Relaxed structures from a DFT study of an ordered monolayer of the amine C8H19N (R-NH2 → RNH2*, R = octyl) on bare rutile GeO2(110)

They can include metastable forms, forms that only their symmetry keeps from distorting, and reference structures, such as a clean host or a free molecule. Many lattices were held, and may come from another functional. Learned potentials proposed many of the starting structures, and made any amorphous part.

A slab (24 C, 32 Ge, 57 H, 3 N and 64 O atoms), relaxed in rev-vdW-DF2 with the first 48 atoms held:
180
Lattice="4.6508 3.3609 0 -7.286 10.0826 0 0 0 42" pbc="T T F"
O 0.502 4.201 1
O 2.828 5.882 1
O -3.141 9.242 1
O -0.815 10.923 1
Ge -0.66 3.361 2.066
Ge 1.665 5.041 2.066
Ge -4.303 8.402 2.066
Ge -1.978 10.083 2.066
O 0.484 1.776 2.162
O 2.809 3.457 2.162
O -1.805 4.944 2.163
O 0.52 6.625 2.163
O -3.159 6.818 2.162
O -0.833 8.498 2.162
O -5.448 9.986 2.163
O -3.123 11.666 2.163
Ge 2.324 1.68 2.459
Ge 4.649 3.361 2.459
Ge -1.319 6.722 2.459
Ge 1.006 8.402 2.459
O 0.502 4.2 3.44
O 2.827 5.881 3.44
O -3.141 9.242 3.44
O -0.816 10.922 3.44
O 2.323 1.68 4.256
O 4.649 3.361 4.256
O -1.32 6.722 4.256
O 1.006 8.402 4.256
Ge 0.502 4.2 5.282
Ge 2.827 5.881 5.282
Ge -3.141 9.242 5.282
Ge -0.816 10.922 5.282
O 0.053 2.372 5.391
O 2.378 4.053 5.391
O -1.375 4.349 5.39
O 0.95 6.029 5.39
O -3.59 7.413 5.391
O -1.264 9.094 5.391
O -5.018 9.39 5.39
O -2.693 11.07 5.39
Ge 1.161 0.84 5.512
Ge 3.486 2.52 5.512
Ge -2.482 5.881 5.512
Ge -0.157 7.562 5.512
O 2.323 1.68 6.677
O 4.649 3.36 6.677
O -1.32 6.721 6.677
O 1.006 8.402 6.677
O 0.513 4.186 7.275
O 2.838 5.867 7.279
O -3.134 9.231 7.286
O -0.807 10.912 7.288
Ge -0.669 3.345 8.468
O -1.765 4.891 8.55
Ge 1.683 5.045 8.47
O 0.561 6.57 8.55
Ge -4.282 8.407 8.488
Ge -1.991 10.065 8.484
O 0.456 1.814 8.598
O 2.781 3.497 8.599
O -3.187 6.857 8.594
O -0.86 8.537 8.594
O -5.411 9.934 8.559
O -3.088 11.616 8.555
Ge -3.634 5.029 8.666
Ge -1.312 6.714 8.671
Ge -4.953 11.749 8.673
Ge -2.63 13.432 8.67
O 0.495 4.207 9.681
O -0.839 10.944 9.699
O -1.821 2.526 9.779
O -3.144 9.258 9.797
O -3.591 4.977 10.538
O -1.283 6.686 10.545
O -4.916 11.696 10.555
O -2.603 13.393 10.559
Ge 0.522 4.176 11.458
Ge -0.805 10.902 11.477
O 2.342 4.031 11.74
Ge 2.843 5.855 11.724
O -3.617 7.385 11.678
O 0.085 2.404 11.758
O 0.967 5.943 11.804
O -1.222 9.129 11.771
Ge -3.121 9.199 11.798
O -1.282 4.314 11.853
Ge -2.452 5.86 11.876
Ge -0.116 7.542 11.869
O -5.008 9.295 11.888
Ge -6.105 10.894 11.887
O -2.614 11.026 11.914
Ge -3.783 12.579 11.884
O -0.046 0.066 13.042
O -3.59 4.992 13.021
O -1.322 6.762 13.021
O -4.95 11.741 13.03
N -1.7 2.368 13.793
H -4.376 7.315 13.849
N -2.974 8.905 13.838
H -0.918 1.689 13.905
H -2.109 8.327 13.853
H -1.416 3.303 14.117
H 1.567 4.228 14.228
H 0.908 5.899 14.281
H -2.831 9.795 14.37
C -4.026 8.105 14.53
C 1.764 5.265 14.557
H -4.023 11.49 14.613
H -4.873 8.772 14.755
H -2.732 12.305 15.132
N -3.333 11.512 15.384
H -2.618 6.79 15.477
H -0.126 9.032 15.716
C -3.49 7.404 15.774
C 1.978 5.284 16.065
H 2.873 4.684 16.324
H 0.514 3.724 16.354
H 2.173 6.319 16.407
C -4.562 6.512 16.404
H 2.334 2.332 16.469
H -3.132 8.149 16.506
H -0.857 10.444 16.498
H -0.126 5.362 16.575
H -4.98 9.839 16.565
C -4.056 11.781 16.643
C 0.751 4.718 16.785
C -4.499 10.488 17.32
H -3.399 12.346 17.328
H -3.249 5.364 17.699
H -3.601 9.943 17.667
C -4.169 5.977 17.782
H -0.814 7.598 17.865
H 0.873 1.04 18.103
C 0.941 4.566 18.292
H -3.908 6.83 18.437
C -0.627 8.522 18.448
H -6.083 8.6 18.428
H -1.57 9.102 18.405
H -0.483 2.95 18.478
H 1.848 3.959 18.482
C -5.473 10.675 18.482
H 1.136 5.557 18.745
H -1.152 4.544 18.85
C -0.254 3.909 18.983
C -5.786 9.352 19.186
H -5.063 11.397 19.214
H -4.858 8.959 19.647
H 4.127 3.111 19.779
C -0.34 8.165 19.906
H -1.652 6.45 20.037
H 0.591 7.569 19.969
H -2.787 10.724 20.171
C -2.228 12.813 20.248
C -0.023 3.649 20.47
H -2.414 7.98 20.478
H -0.142 9.096 20.473
H -1.483 2.065 20.635
H 0.866 2.998 20.588
C -1.479 7.397 20.58
C -2.518 11.479 20.937
H 0.228 4.599 20.979
H -6.593 10.205 21.008
H -2.096 3.664 21.079
C -1.217 2.998 21.168
H -1.591 11.106 21.417
H -4.554 11.93 21.502
H -4.189 9.448 21.924
C -3.63 11.558 21.984
C -1.216 7.107 22.057
H -0.287 6.528 22.19
H -2.038 6.533 22.512
C -0.953 2.691 22.641
H -1.105 8.044 22.629
C -3.908 10.217 22.663
H -3.36 12.314 22.745
H -0.091 2.011 22.755
H 2.829 5.572 23.119
H -0.726 3.611 23.204
H -3.015 9.851 23.196
H -4.726 10.293 23.396

A slab (24 C, 32 Ge, 57 H, 3 N and 64 O atoms), relaxed in rev-vdW-DF2 with the first 48 atoms held:
180
Lattice="9.3017 6.7217 0 -3.643 5.0413 0 0 0 42" pbc="T T F"
O 0.502 4.201 1
O 2.828 5.882 1
O 5.153 7.562 1
O 7.479 9.242 1
Ge -0.661 3.361 2.066
Ge 1.665 5.041 2.066
Ge 3.99 6.722 2.066
Ge 6.316 8.402 2.066
O 0.484 1.776 2.162
O 2.809 3.457 2.162
O -1.805 4.944 2.163
O 5.135 5.137 2.162
O 0.52 6.625 2.163
O 7.46 6.818 2.162
O 2.846 8.305 2.163
O 5.171 9.986 2.163
Ge 2.324 1.68 2.459
Ge 4.649 3.361 2.459
Ge 6.975 5.041 2.459
Ge 9.3 6.722 2.459
O 0.502 4.2 3.44
O 2.827 5.881 3.44
O 5.153 7.561 3.44
O 7.478 9.242 3.44
O 2.323 1.68 4.256
O 4.649 3.361 4.256
O 6.974 5.041 4.256
O 9.299 6.722 4.256
Ge 0.501 4.2 5.282
Ge 2.827 5.881 5.282
Ge 5.152 7.561 5.282
Ge 7.478 9.242 5.282
O 0.053 2.372 5.391
O 2.378 4.053 5.391
O -1.375 4.349 5.39
O 4.704 5.733 5.391
O 0.95 6.029 5.39
O 7.029 7.413 5.391
O 3.276 7.71 5.39
O 5.601 9.39 5.39
Ge 1.161 0.84 5.512
Ge 3.486 2.52 5.512
Ge 5.811 4.201 5.512
Ge 8.137 5.881 5.512
O 2.323 1.68 6.677
O 4.649 3.36 6.677
O 6.974 5.041 6.677
O 9.3 6.721 6.677
O 0.5 4.207 7.278
O 2.825 5.887 7.281
O 5.148 7.565 7.286
O 7.471 9.246 7.281
Ge -0.678 3.354 8.467
Ge 1.681 5.057 8.477
Ge 3.972 6.711 8.484
Ge 6.324 8.413 8.479
O 0.444 1.823 8.562
O 2.778 3.508 8.566
O -1.778 4.9 8.58
O 5.097 5.184 8.568
O 0.552 6.583 8.582
O 7.425 6.868 8.569
O 2.874 8.262 8.581
O 5.203 9.945 8.584
Ge 2.319 1.685 8.659
Ge 4.646 3.363 8.679
Ge 6.969 5.045 8.66
Ge 9.295 6.727 8.676
O 0.503 4.19 9.682
O 5.153 7.559 9.7
O 2.83 5.882 9.788
O 7.48 9.24 9.784
O 2.303 1.703 10.533
O 6.959 5.06 10.537
O -0.016 0.025 10.558
O 4.642 3.377 10.559
Ge 0.498 4.205 11.457
Ge 5.141 7.57 11.483
Ge 7.462 9.256 11.736
O 2.307 4.065 11.792
O -1.32 4.352 11.758
O 4.701 5.805 11.815
Ge 2.809 5.891 11.777
O 0.939 5.989 11.752
O 6.972 7.448 11.826
O 3.318 7.711 11.821
O 5.575 9.342 11.78
Ge 1.17 0.858 11.883
O 0.049 2.439 11.853
Ge 3.472 2.526 11.873
Ge 5.811 4.223 11.88
Ge 8.124 5.89 11.869
O 4.627 3.391 13.028
O -3.618 5.009 13.025
O 6.965 5.078 13.026
O -1.297 6.701 13.029
N -1.911 2.769 13.801
N 2.89 5.767 13.824
H -2.571 3.573 13.892
H 3.592 5.012 13.94
H -0.973 3.113 14.044
H 0.773 5.753 14.037
H 3.286 6.67 14.202
H 1.629 3.31 14.271
H 7.581 7.463 14.296
C 1.658 5.471 14.625
H 5.975 8.162 14.634
H 3.475 9.1 14.596
C 7.062 8.345 14.695
C 1.567 4.028 15.11
H 2.188 8.266 15.117
N 3.211 8.301 15.195
H 1.672 6.144 15.498
H 0.565 3.915 15.568
H 3.635 3.823 15.751
H -0.912 6.567 15.816
H -0.799 2.377 16.105
C 7.522 8.588 16.133
C 2.618 3.66 16.16
H 8.426 6.652 16.35
C 3.646 8.456 16.589
H 4.605 9.004 16.593
C 2.514 2.216 16.654
H 4.561 6.509 16.672
H 6.834 9.272 16.667
H 6.756 6.711 16.928
C 7.704 7.281 16.908
H 1.469 2.008 16.957
H 2.522 4.345 17.026
H 2.89 6.542 17.241
H 2.941 9.071 17.189
C 3.841 7.103 17.27
H 0.108 4.86 17.586
H 0.837 7.245 17.563
C -0.205 6.99 17.842
H -0.211 1.452 18.306
C 8.215 7.497 18.333
C -0.249 5.556 18.37
H 5.74 10.725 18.431
H -1.299 5.269 18.574
H 3.178 2.643 18.665
H 5.461 5.375 18.736
C 4.313 7.207 18.717
H 5.197 7.87 18.773
H 7.447 8.024 18.931
C 4.97 11.242 19.039
H 4.103 10.555 19.073
H 1.057 3.256 19.336
H 3.788 5.173 19.261
C 4.66 5.852 19.334
H 3.528 7.698 19.325
H 1.614 5.725 19.453
C 0.585 5.363 19.639
C 0.627 3.911 20.113
H -0.385 3.534 20.336
H -2.921 5.41 20.423
H 0.179 6.009 20.44
H 6.66 9.623 20.493
C 5.509 11.448 20.455
C 5.102 5.956 20.792
H 2.71 9.235 20.799
H 5.941 6.676 20.868
H 1.236 3.793 21.024
H 8.389 6.919 21.073
C 5.914 10.137 21.13
H 5.038 9.464 21.169
H 4.695 3.9 21.342
C 5.532 4.624 21.405
H 4.277 6.386 21.392
H -1.919 4.243 22.514
C 6.484 10.326 22.534
C 5.99 4.753 22.858
H 6.789 5.516 22.916
H 3.726 8.106 22.894
H 6.767 9.364 22.99
H 5.749 10.808 23.199
H 2.072 7.701 23.408
H 5.154 5.143 23.467
C 2.851 8.48 23.451
H 3.15 8.597 24.503

A slab (24 C, 32 Ge, 57 H, 3 N and 64 O atoms), relaxed in rev-vdW-DF2 with the first 48 atoms held:
180
Lattice="-9.6114 8.4022 0 -4.6508 -3.3609 0 0 0 42" pbc="T T F"
O -6.474 -0.84 1
O -4.149 0.84 1
O -10.117 4.201 1
O -7.792 5.882 1
Ge -5.311 0 2.066
Ge -2.986 1.681 2.066
Ge -11.28 3.361 2.066
Ge -8.954 5.041 2.066
O -4.167 -1.585 2.162
O -1.841 0.096 2.162
O -6.456 1.584 2.163
O -10.135 1.776 2.162
O -4.131 3.264 2.163
O -7.81 3.457 2.162
O -12.424 4.944 2.163
O -10.099 6.625 2.163
Ge -2.327 -1.681 2.459
Ge -0.002 0 2.459
Ge -8.296 1.68 2.459
Ge -5.97 3.361 2.459
O -6.474 -0.841 3.44
O -4.149 0.84 3.44
O -10.117 4.2 3.44
O -7.792 5.881 3.44
O -2.328 -1.681 4.256
O -0.002 0 4.256
O -8.296 1.68 4.256
O -5.971 3.361 4.256
Ge -6.475 -0.841 5.282
Ge -4.149 0.84 5.282
Ge -10.118 4.201 5.282
Ge -7.792 5.881 5.282
O -4.598 -0.989 5.391
O -2.272 0.692 5.391
O -6.026 0.988 5.39
O -10.566 2.372 5.391
O -3.701 2.668 5.39
O -8.241 4.053 5.391
O -11.995 4.349 5.39
O -9.669 6.029 5.39
Ge -3.49 -2.521 5.512
Ge -1.165 -0.841 5.512
Ge -7.133 2.52 5.512
Ge -4.808 4.201 5.512
O -2.328 -1.681 6.677
O -0.002 -0.001 6.677
O -8.296 1.68 6.677
O -5.971 3.36 6.677
O -6.475 -0.841 7.292
O -4.147 0.836 7.289
O -10.113 4.193 7.274
O -7.787 5.877 7.276
Ge -5.296 0.01 8.49
Ge -3.004 1.668 8.488
Ge -11.291 3.348 8.469
Ge -8.938 5.048 8.464
O -4.202 -1.541 8.578
O -1.873 0.143 8.577
O -6.42 1.539 8.574
O -10.169 1.818 8.588
O -4.102 3.216 8.574
O -7.838 3.501 8.584
O -12.388 4.895 8.565
O -10.064 6.575 8.561
Ge -2.328 -1.679 8.662
Ge -8.292 1.675 8.667
Ge -5.968 3.356 8.69
Ge -9.61 8.396 8.662
O -6.493 -0.822 9.707
O -10.105 4.196 9.678
O -4.155 0.847 9.806
O -7.793 5.876 9.774
O -2.329 -1.668 10.531
O -9.596 8.375 10.536
O -8.277 1.654 10.553
O -5.96 3.336 10.574
Ge -6.486 -0.836 11.487
Ge -10.104 4.194 11.454
O -4.653 -1.006 11.743
O -11.928 4.349 11.729
Ge -7.783 5.892 11.719
O -2.241 0.745 11.791
Ge -4.142 0.805 11.803
O -10.56 2.428 11.78
O -8.291 4.074 11.824
O -9.678 5.963 11.786
Ge -9.45 0.84 11.899
O -6.023 0.914 11.899
Ge -7.145 2.508 11.909
O -3.649 2.632 11.89
Ge -13.092 5.874 11.86
Ge -10.765 7.552 11.854
O -2.343 -1.648 13.007
O -6.005 3.402 13.034
O -9.562 8.332 13.02
O -8.318 1.698 13.051
N -7.885 6.077 13.797
H -2.967 0.305 13.896
N -3.943 0.637 13.867
H -8.721 6.692 13.882
H -5.076 -1.156 14.042
H -11.262 4.349 14.059
H -8.082 5.143 14.18
H -4 1.578 14.33
H -10.5 2.747 14.345
C -11.403 3.355 14.517
C -4.741 -0.331 14.686
H -5.412 3.115 14.763
H -5.629 0.205 15.063
H -3.051 -1.466 15.335
H -8.594 1.445 15.39
N -4.796 2.916 15.572
C -3.888 -0.925 15.815
C -11.655 3.546 16.008
C -9.011 0.814 16.194
H -5.337 2.366 16.247
H -12.604 4.095 16.163
H -10.483 5.35 16.214
H -4.494 -1.687 16.342
H -2.972 0.99 16.251
H -9.539 3.852 16.335
H -7.115 5.924 16.506
H -9.861 1.373 16.647
C -10.495 4.325 16.637
H -7.057 0.149 16.818
C -3.356 0.113 16.803
H -1.377 -0.693 17.141
C -7.963 0.587 17.278
H -7.324 2.659 17.306
H -4.197 0.5 17.408
C -2.249 -0.366 17.743
C -7.609 1.868 18.031
H -3.682 3.194 17.999
H -6.273 -1.697 18.088
C -10.544 4.4 18.162
H -2.581 -1.251 18.319
H -8.422 4.749 18.378
H -9.398 6.221 18.381
H -5.566 1.361 18.533
H -8.513 2.246 18.547
H -11.499 4.861 18.482
H -10.553 3.372 18.576
C -1.833 0.761 18.692
C -9.37 5.18 18.754
H -4.407 -3.152 18.953
C -6.486 1.691 19.053
H -6 3.795 19.148
H -2.698 1.025 19.331
C -0.625 0.488 19.583
H -6.747 0.869 19.746
H -4.73 -0.793 19.763
C -6.184 2.957 19.852
H -0.824 -0.38 20.24
H -4.089 2.554 20.222
C -9.343 5.187 20.282
C -4.912 -1.653 20.435
H -7.083 3.239 20.433
H -7.224 5.572 20.472
H -8.224 7.022 20.501
H -9.303 4.144 20.654
H -10.294 5.603 20.668
H -12.417 6.277 20.738
C -4.991 2.832 20.801
H -9.198 1.584 20.865
C -8.173 5.981 20.864
H -5.786 -1.375 21.053
C -3.695 -1.861 21.334
H -5.167 2 21.511
C -9.36 0.756 21.582
H -3.457 -0.949 21.904
H -7.239 0.398 21.961
H -3.862 -2.676 22.058
H -5.606 4.392 22.165
C -8.148 5.969 22.391
C -8.157 0.646 22.519
H -11.949 3.184 22.79
H -8.069 4.94 22.78
H -9.072 6.405 22.806
H -7.975 1.589 23.058
H -8.312 -0.145 23.271

A slab (24 C, 32 Ge, 57 H, 3 N and 64 O atoms), relaxed in rev-vdW-DF2 with the first 48 atoms held:
180
Lattice="-9.6114 8.4022 0 -4.6508 -3.3609 0 0 0 42" pbc="T T F"
O -6.474 -0.84 1
O -4.149 0.84 1
O -10.117 4.201 1
O -7.792 5.882 1
Ge -5.311 0 2.066
Ge -2.986 1.681 2.066
Ge -11.28 3.361 2.066
Ge -8.954 5.041 2.066
O -4.167 -1.585 2.162
O -1.841 0.096 2.162
O -6.456 1.584 2.163
O -10.135 1.776 2.162
O -4.131 3.264 2.163
O -7.81 3.457 2.162
O -12.424 4.944 2.163
O -10.099 6.625 2.163
Ge -2.327 -1.681 2.459
Ge -0.002 0 2.459
Ge -8.296 1.68 2.459
Ge -5.97 3.361 2.459
O -6.474 -0.841 3.44
O -4.149 0.84 3.44
O -10.117 4.2 3.44
O -7.792 5.881 3.44
O -2.328 -1.681 4.256
O -0.002 0 4.256
O -8.296 1.68 4.256
O -5.971 3.361 4.256
Ge -6.475 -0.841 5.282
Ge -4.149 0.84 5.282
Ge -10.118 4.201 5.282
Ge -7.792 5.881 5.282
O -4.598 -0.989 5.391
O -2.272 0.692 5.391
O -6.026 0.988 5.39
O -10.566 2.372 5.391
O -3.701 2.668 5.39
O -8.241 4.053 5.391
O -11.995 4.349 5.39
O -9.669 6.029 5.39
Ge -3.49 -2.521 5.512
Ge -1.165 -0.841 5.512
Ge -7.133 2.52 5.512
Ge -4.808 4.201 5.512
O -2.328 -1.681 6.677
O -0.002 -0.001 6.677
O -8.296 1.68 6.677
O -5.971 3.36 6.677
O -6.468 -0.849 7.275
O -4.145 0.833 7.278
O -10.114 4.194 7.286
O -7.79 5.878 7.29
Ge -5.296 0.005 8.47
Ge -2.997 1.666 8.467
Ge -11.263 3.37 8.49
Ge -8.971 5.027 8.485
O -4.197 -1.542 8.587
O -1.875 0.137 8.585
O -6.419 1.531 8.563
O -10.168 1.818 8.584
O -4.094 3.214 8.564
O -7.839 3.501 8.583
O -12.389 4.899 8.573
O -10.07 6.576 8.568
Ge -8.295 1.68 8.668
Ge -5.965 3.353 8.666
Ge -11.936 6.716 8.685
Ge -9.61 8.395 8.664
O -6.473 -0.849 9.681
O -7.813 5.898 9.701
O -4.144 0.839 9.777
O -10.119 4.211 9.8
O -8.287 1.683 10.541
O -5.941 3.326 10.542
O -9.6 8.371 10.549
O -11.925 6.699 10.567
Ge -6.466 -0.854 11.458
Ge -7.798 5.879 11.48
Ge -4.151 0.832 11.72
O -10.613 2.352 11.711
O -4.648 -0.982 11.78
O -2.268 0.743 11.813
O -6.035 0.922 11.762
O -3.624 2.659 11.798
O -8.203 4.105 11.798
Ge -10.106 4.167 11.802
Ge -9.44 0.84 11.864
Ge -7.108 2.515 11.869
O -11.99 4.274 11.866
Ge -13.111 5.861 11.895
O -9.613 5.991 11.888
Ge -10.769 7.557 11.893
O -2.364 -1.652 13.025
O -0.015 0.009 13.048
O -8.306 1.725 13.023
O -5.902 3.302 13.028
N -4.255 0.992 13.792
N -9.965 3.906 13.836
H -4.654 1.951 13.874
H -9.116 3.306 13.868
H -6.757 5.715 13.92
H -6.115 0.114 14.134
H -3.288 0.979 14.141
H -4.714 -0.975 14.405
H -9.816 4.815 14.352
C -5.1 0.045 14.563
C -11.043 3.176 14.554
H -11.093 6.508 14.648
H -11.871 3.882 14.728
H -9.633 7.143 14.891
N -10.273 6.434 15.274
H -9.69 1.897 15.64
C -10.551 2.557 15.86
H -7.216 4.203 15.938
C -5.178 0.397 16.045
H -7.188 -0.362 16.237
H -5.46 1.463 16.153
H -4.186 0.274 16.521
H -10.186 3.351 16.538
C -7.027 5.123 16.526
H -7.962 5.712 16.471
H -12.72 6.107 16.495
C -10.668 6.784 16.643
H -5.929 -1.542 16.653
H -1.34 -0.544 16.737
C -6.214 -0.476 16.755
H -11.577 4.866 17.037
C -11.835 5.935 17.141
H -9.804 6.638 17.317
C -6.767 4.769 17.99
H -5.875 4.114 18.076
C -6.397 -0.137 18.234
H -8.187 3.136 18.154
H -6.681 0.93 18.331
H -3.754 2.428 18.34
H -8.866 4.734 18.486
H -6.518 5.695 18.545
H -4.595 -2.923 18.59
C -12.176 6.237 18.6
H -2.855 -1.101 18.699
C -7.972 4.101 18.655
H -5.432 -0.248 18.763
H -2.495 1.289 18.839
C -2.805 2.351 18.908
H -12.991 4.294 19.094
C -13.281 5.36 19.186
H -11.261 6.114 19.212
C -7.806 3.872 20.157
H -9.36 2.378 20.332
H -6.962 3.177 20.338
C -7.72 -0.654 20.37
H -8.071 0.395 20.433
H -5.023 1.787 20.413
H -7.523 4.828 20.643
C -3.961 -2.72 20.652
H -4.263 -1.657 20.736
H -1.325 -0.153 20.69
H -9.903 4.026 20.657
C -9.066 3.322 20.828
H -6.772 -0.695 20.942
H -3.721 0.746 20.995
C -4.1 1.785 21.024
H -12.638 5.587 21.237
H -9.698 7.101 21.215
C -0.392 -0.237 21.28
C -8.889 3.085 22.327
C -4.438 2.171 22.463
H -8.069 2.374 22.521
H -4.88 3.18 22.509
C -0.684 0.117 22.739
H -5.661 -2.188 22.796
H -2.7 -0.716 22.834
H -9.801 2.675 22.788
H -8.644 4.025 22.849
H -5.16 1.469 22.911
H -3.536 2.172 23.097
H -14.008 5.1 23.321
C -1.742 -0.784 23.375
H -11.035 6.562 23.355
H -1.93 -0.512 24.424

A slab (32 Ge and 64 O atoms), relaxed in rev-vdW-DF2 with the first 48 atoms held:
96
Lattice="4.6508 3.3609 0 -7.286 10.0826 0 0 0 42" pbc="T T F"
O 0.502 4.201 1
O 2.828 5.882 1
O -3.141 9.242 1
O -0.815 10.923 1
Ge -0.66 3.361 2.066
Ge 1.665 5.041 2.066
Ge -4.303 8.402 2.066
Ge -1.978 10.083 2.066
O 0.484 1.776 2.162
O 2.809 3.457 2.162
O -1.805 4.944 2.163
O 0.52 6.625 2.163
O -3.159 6.818 2.162
O -0.833 8.498 2.162
O -5.448 9.986 2.163
O -3.123 11.666 2.163
Ge 2.324 1.68 2.459
Ge 4.649 3.361 2.459
Ge -1.319 6.722 2.459
Ge 1.006 8.402 2.459
O 0.502 4.2 3.44
O 2.827 5.881 3.44
O -3.141 9.242 3.44
O -0.816 10.922 3.44
O 2.323 1.68 4.256
O 4.649 3.361 4.256
O -1.32 6.722 4.256
O 1.006 8.402 4.256
Ge 0.502 4.2 5.282
Ge 2.827 5.881 5.282
Ge -3.141 9.242 5.282
Ge -0.816 10.922 5.282
O 0.053 2.372 5.391
O 2.378 4.053 5.391
O -1.375 4.349 5.39
O 0.95 6.029 5.39
O -3.59 7.413 5.391
O -1.264 9.094 5.391
O -5.018 9.39 5.39
O -2.693 11.07 5.39
Ge 1.161 0.84 5.512
Ge 3.486 2.52 5.512
Ge -2.482 5.881 5.512
Ge -0.157 7.562 5.512
O 2.323 1.68 6.677
O 4.649 3.36 6.677
O -1.32 6.721 6.677
O 1.006 8.402 6.677
O 0.498 4.205 7.279
O 2.824 5.885 7.279
O -3.144 9.246 7.278
O -0.819 10.926 7.278
Ge -0.663 3.362 8.455
Ge 1.663 5.043 8.454
Ge -4.306 8.404 8.454
Ge -1.98 10.084 8.454
O 0.445 1.83 8.569
O 2.771 3.51 8.569
O -1.771 4.897 8.58
O 0.555 6.577 8.579
O -3.197 6.871 8.57
O -0.872 8.551 8.57
O -5.414 9.938 8.58
O -3.088 11.619 8.579
Ge 2.321 1.684 8.693
Ge 4.646 3.364 8.693
Ge -1.322 6.725 8.693
Ge 1.003 8.405 8.693
O 0.503 4.2 9.731
O 2.828 5.88 9.731
O -3.139 9.241 9.729
O -0.815 10.921 9.73
O 2.313 1.695 10.559
O 4.637 3.377 10.559
O -1.33 6.737 10.56
O 0.995 8.417 10.56
Ge 0.498 4.208 11.546
Ge 2.823 5.888 11.546
Ge -3.146 9.25 11.544
Ge -0.82 10.929 11.545
O -1.346 4.309 11.843
O 0.98 5.99 11.843
O -4.989 9.351 11.838
O -2.663 11.031 11.839
O 0.013 2.431 11.872
O 2.338 4.111 11.872
O -3.631 7.472 11.87
O -1.306 9.152 11.872
Ge 1.156 0.848 11.95
Ge 3.482 2.528 11.95
Ge -2.488 5.889 11.951
Ge -0.163 7.569 11.951
O -1.318 6.718 13.042
O 1.006 8.401 13.042
O -7.283 10.078 13.041
O -4.959 11.76 13.041

A slab (16 C, 24 Ge, 38 H, 2 N and 48 O atoms), relaxed in rev-vdW-DF2 with the first 36 atoms held:
128
Lattice="-8.2938 1.6804 0 1.3176 -6.7217 0 0 0 42" pbc="T T F"
O -0.506 -4.201 1
O -6.474 -0.84 1
O -4.149 0.84 1
Ge -1.668 -5.041 2.066
Ge 0.657 -3.361 2.066
Ge -5.311 0 2.066
O -5.138 -5.138 2.163
O -2.813 -3.458 2.163
O -6.492 -3.265 2.162
O -0.488 -1.777 2.163
O -4.167 -1.585 2.162
O -1.841 0.096 2.162
Ge -4.652 -3.361 2.459
Ge -2.327 -1.681 2.459
Ge -0.002 0 2.459
O -0.506 -4.202 3.44
O -6.474 -0.841 3.44
O -4.149 0.84 3.44
O -4.653 -3.361 4.256
O -2.328 -1.681 4.256
O -0.002 0 4.256
Ge -0.506 -4.202 5.282
Ge -6.475 -0.841 5.282
Ge -4.149 0.84 5.282
O -0.955 -6.03 5.391
O -2.383 -4.053 5.39
O -6.923 -2.669 5.391
O -0.058 -2.373 5.39
O -4.598 -0.989 5.391
O -6.026 0.988 5.39
Ge -5.816 -4.201 5.512
Ge -3.49 -2.521 5.512
Ge -1.165 -0.841 5.512
O -4.653 -3.361 6.677
O -2.328 -1.681 6.677
O -0.002 -0.001 6.677
O -0.475 -4.204 7.299
O -6.483 -0.872 7.297
O -4.138 0.824 7.259
Ge -1.646 -5.037 8.448
Ge -5.325 -0.02 8.446
O -2.775 -3.512 8.539
O -5.102 -5.192 8.551
Ge 0.661 -3.37 8.557
O -6.52 -3.231 8.615
O -0.448 -1.831 8.559
O -4.194 -1.545 8.593
O -1.87 0.132 8.599
Ge -4.645 -3.371 8.666
Ge -2.316 -1.698 8.666
Ge -8.288 1.665 8.672
O -2.844 -5.859 9.654
O -0.534 -4.198 9.792
O -6.469 -0.822 9.786
O -4.606 -3.406 10.547
O -2.272 -1.771 10.543
O -8.258 1.612 10.55
Ge -4.132 0.819 11.426
O -0.992 -6.072 11.696
Ge -0.489 -4.25 11.716
O -6.917 -2.68 11.72
O -4.548 -0.953 11.694
Ge -6.43 -0.862 11.703
O -5.949 0.958 11.802
Ge -5.798 -4.225 11.857
O -2.378 -4.159 11.881
Ge -3.469 -2.545 11.878
O -0.01 -2.446 11.898
Ge -1.146 -0.891 11.868
O -4.686 -3.324 13.037
O -2.325 -1.694 13.029
O -0.003 0 13.023
N -0.493 -4.64 13.827
H -5.838 -1.984 13.836
N -6.191 -1.004 13.772
H -1.249 -5.331 13.897
H 0.368 -5.217 13.933
H -5.209 0.859 14.016
H -7.133 -0.921 14.161
H -0.66 -2.604 14.367
H -4.271 -0.594 14.51
C -5.265 -0.114 14.532
H -2.852 -3.693 14.801
C -0.695 -3.589 14.863
H -7.748 0.852 15.392
H -5.219 -4.619 15.578
C -2.046 -3.681 15.558
H 0.108 -3.665 15.617
H -2.253 -1.565 15.855
C -5.762 0.131 15.958
C -6.896 1.157 16.03
H -2.101 -4.623 16.14
H -6.071 -0.83 16.416
C -2.219 -2.477 16.483
H -4.914 0.493 16.566
H -4.366 -2.517 16.759
H 0.302 -6.16 16.906
H -6.699 -3.277 17.07
H -1.321 -2.381 17.124
C -3.451 -2.531 17.383
C -7.118 -4.197 17.528
C -7.385 1.417 17.453
H -3.365 -0.419 17.829
H -3.47 -3.492 17.935
H -7.803 0.486 17.886
H -5.208 -5.034 18.097
H -1.187 -4.695 18.392
C -3.475 -1.373 18.381
H 0.133 -3.527 18.528
H -5.628 -1.299 18.616
C 0.713 -5.56 18.95
C -0.307 -4.422 19.007
H -2.581 -1.444 19.03
C -4.725 -1.303 19.257
H 0.28 -6.468 19.412
H -4.616 0.834 19.537
H -6.703 -3.613 19.568
H -4.794 -2.218 19.877
C -4.742 -0.071 20.162
C -0.756 -4.071 20.424
H -1.503 -3.258 20.423
H -6.906 0.123 20.35
H -3.862 -0.104 20.83
H -1.21 -4.941 20.923
H 0.096 -3.741 21.039
C -6.015 0.057 20.996
H -5.994 0.958 21.631
H -6.146 -0.814 21.659
